Calculated properties

At the HSE06 level, Rh3Cu2In [P4/mmm] shows a D(E) averaged from about 0.2 eV below to about 0.2 eV above EF of 0.473 states/eV per atom, a near-EF spin polarization of -58.39 % and a maximum spin magnetic moment on a single atom of 1.193 μB.

At the r²SCAN+D4 level, In4BiSb3 [I4mm] (at 0.5 GPa) shows a D(E) averaged from about 0.2 eV below to about 0.2 eV above EF of 0.302 states/eV per atom.

At the HSE06 level, LaTiO [P4/nmm] shows a D(E) averaged from about 0.2 eV below to about 0.2 eV above EF of 0.431 states/eV per atom, a near-EF spin polarization of -8.03 %, a Hill shear modulus of 62.20 GPa, an E_VRH of 156.0 GPa, an elastic stiffness coefficient c11 of 173.3 GPa and an elastic stiffness coefficient c12 of 87.80 GPa.

According to HSE06, WNb2C3 [Cm] has a D(E) averaged from about 0.2 eV below to about 0.2 eV above EF of 0.449 states/eV per atom.

At the vdW-DF-cx level, CuAl5 [Pmmm] shows a D(E) averaged from about 0.2 eV below to about 0.2 eV above EF of 0.343 states/eV per atom.

According to PBEsol, ScAgCuIn [F-43m] (+1% biaxial strain in the (001) plane) has a D(E) averaged from about 0.2 eV below to about 0.2 eV above EF of 0.382 states/eV per atom, an average electron speed at the Fermi level of 5.939 10⁵ m/s, an E_strain of 0.996 meV/atom and a half-trace of the in-plane stress tensor (compression negative) of 0.853 GPa.

According to OFR2, Y2CuAu [Fm-3m] has a D(E) averaged from about 0.2 eV below to about 0.2 eV above EF of 0.560 states/eV per atom and an average electron speed at the Fermi level of 4.896 10⁵ m/s.

At the PBEsol level, Cu2GeTe3 [Imm2] (-2.25% uniaxial strain parallel to [001]) shows a D(E) averaged from about 0.2 eV below to about 0.2 eV above EF of 0.185 states/eV per atom, an E_strain of 1.563 meV/atom and a σ_uniaxial (tensile > 0) of -0.811 GPa.

According to rVV10, NbF2Cl2 [P2/c] (at 4.5 GPa) has a D(E) averaged from about 0.2 eV below to about 0.2 eV above EF of 1.036 states/eV per atom.

At the PBEsol level, InNiSn [F-43m] shows a D(E) averaged from about 0.2 eV below to about 0.2 eV above EF of 0.368 states/eV per atom, an average electron speed at the Fermi level of 9.306 10⁵ m/s, a Hill shear modulus of 43.72 GPa, an E_VRH of 113.6 GPa, an elastic stiffness coefficient c11 of 159.4 GPa and an elastic stiffness coefficient c12 of 61.46 GPa.

According to SCAN, VP2 [P6/mmm] has a D(E) averaged from about 0.2 eV below to about 0.2 eV above EF of 0.773 states/eV per atom and an average electron speed at the Fermi level of 5.013 10⁵ m/s.

According to SCAN, inverse Heusler Fe2CoSi [F-43m] (-0.75% biaxial strain in the (001) plane) has a D(E) averaged from about 0.2 eV below to about 0.2 eV above EF of 0.308 states/eV per atom, an average electron speed at the Fermi level of 4.986 10⁵ m/s, a near-EF spin polarization of 78.01 % and a maximum spin magnetic moment on a single atom of 2.775 μB.

At the LDA level, LaPdMnGe2 [I-4m2] (+2% biaxial strain parallel to (110), zero out-of-plane strain) shows a D(E) averaged from about 0.2 eV below to about 0.2 eV above EF of 0.564 states/eV per atom, a near-EF spin polarization of -4.38 % and a maximum spin magnetic moment on a single atom of 3.401 μB.

According to PBEsol, SrCu4P2 [R-3m] has a D(E) averaged from about 0.2 eV below to about 0.2 eV above EF of 0.238 states/eV per atom, a Hill shear modulus of 32.37 GPa, an E_VRH of 87.76 GPa, an elastic stiffness coefficient c11 of 189.8 GPa, an elastic stiffness coefficient c12 of 86.32 GPa and an elastic stiffness coefficient c13 of 54.62 GPa.

According to r²SCAN, Cu4MnSe4 [I-42m] (at 16 GPa) has a D(E) averaged from about 0.2 eV below to about 0.2 eV above EF of 0.364 states/eV per atom, a near-EF spin polarization of 46.73 % and a maximum spin magnetic moment on a single atom of 3.625 μB.

At the rev-vdW-DF2 level, Pd2Ni2GeSi [P4mm] shows a D(E) averaged from about 0.2 eV below to about 0.2 eV above EF of 0.163 states/eV per atom.

According to HSE06, alpha-Ti [P63/mmc] (+1.5% shear strain between [11-20] and [1-100]) has a D(E) averaged from about 0.2 eV below to about 0.2 eV above EF of 0.569 states/eV per atom, an average electron speed at the Fermi level of 4.180 10⁵ m/s, an E_strain of 0.610 meV/atom and a tangential stress of 0.766 GPa.

At the optB88-vdW level, ScLu3Zr2 [P-62m] shows a D(E) averaged from about 0.2 eV below to about 0.2 eV above EF of 1.504 states/eV per atom.

According to OFR2, ordered PtTe0.25S0.75 [Pm] has a D(E) averaged from about 0.2 eV below to about 0.2 eV above EF of 0.463 states/eV per atom.

At the PBEsol level, ZrIrCoAl [F-43m] (+2.4% (001) biaxial strain) shows a D(E) averaged from about 0.2 eV below to about 0.2 eV above EF of 0.420 states/eV per atom, an average electron speed at the Fermi level of 3.374 10⁵ m/s, a near-EF spin polarization of 46.19 %, a maximum spin magnetic moment on a single atom of 0.950 μB, an E_strain of 13.12 meV/atom and a half-trace of the in-plane stress tensor (compression negative) of 5.885 GPa.

According to r²SCAN, NbMo [Pm-3m] has a D(E) averaged from about 0.2 eV below to about 0.2 eV above EF of 0.566 states/eV per atom and an average electron speed at the Fermi level of 8.570 10⁵ m/s.

According to HSE06, WMnMoAl [F-43m] has a D(E) averaged from about 0.2 eV below to about 0.2 eV above EF of 0.365 states/eV per atom, a near-EF spin polarization of 32.23 %, a Hill shear modulus of 75.36 GPa, an E_VRH of 199.7 GPa, an elastic stiffness coefficient c11 of 232.6 GPa and an elastic stiffness coefficient c12 of 168.5 GPa.

According to r²SCAN, Re3Si [Pm-3n] has a D(E) averaged from about 0.2 eV below to about 0.2 eV above EF of 0.877 states/eV per atom.

According to vdW-DF-cx, V4NiGaC2 [P-6m2] has a D(E) averaged from about 0.2 eV below to about 0.2 eV above EF of 0.623 states/eV per atom.

At the LDA level, Nb4Pd [C2/m] shows a D(E) averaged from about 0.2 eV below to about 0.2 eV above EF of 0.893 states/eV per atom.

According to WC, TaNbMn [Imma] has a D(E) averaged from about 0.2 eV below to about 0.2 eV above EF of 0.892 states/eV per atom, a near-EF spin polarization of 30.50 % and a maximum spin magnetic moment on a single atom of 1.120 μB.

At the r²SCAN+D3(BJ)-ATM level, ScZrAl [P4/nmm] shows a D(E) averaged from about 0.2 eV below to about 0.2 eV above EF of 0.726 states/eV per atom.

At the LDA level, kotulskite (PdTe) (-2.4% (10-10) biaxial strain) shows a D(E) averaged from about 0.2 eV below to about 0.2 eV above EF of 0.496 states/eV per atom, an average electron speed at the Fermi level of 5.910 10⁵ m/s, an E_strain of 10.20 meV/atom and a half-trace of the in-plane stress tensor (compression negative) of -3.401 GPa.

At the HSE06 level, MgLaGa2 [P4/mmm] shows a D(E) averaged from about 0.2 eV below to about 0.2 eV above EF of 0.310 states/eV per atom, a Hill shear modulus of 41.29 GPa, an E_VRH of 99.21 GPa, an elastic stiffness coefficient c11 of 100.7 GPa, an elastic stiffness coefficient c12 of 17.38 GPa and an elastic stiffness coefficient c13 of 39.23 GPa.

According to MS2, HfMoSi [P-62m] (same cell size and shape as TaMoSi) has a D(E) averaged from about 0.2 eV below to about 0.2 eV above EF of 0.864 states/eV per atom.

At the HSE06 level, LaRhSiN [P4/nmm] shows a D(E) averaged from about 0.2 eV below to about 0.2 eV above EF of 0.257 states/eV per atom, a Hill shear modulus of 84.19 GPa, an E_VRH of 215.3 GPa, an elastic stiffness coefficient c11 of 236.9 GPa, an elastic stiffness coefficient c12 of 106.7 GPa and an elastic stiffness coefficient c13 of 114.4 GPa.

According to SOGGA, IrAu3 [I4/mmm] has a D(E) averaged from about 0.2 eV below to about 0.2 eV above EF of 1.079 states/eV per atom, an average electron speed at the Fermi level of 2.796 10⁵ m/s, an isotropically averaged Drude plasma energy of 4.646 eV, a Drude ħω_p (ab-plane component) of 4.844 eV, a free-carrier plasma energy in the c direction of 4.223 eV and a direction-averaged ρλ of 9.633 10⁻¹⁶ Ω m².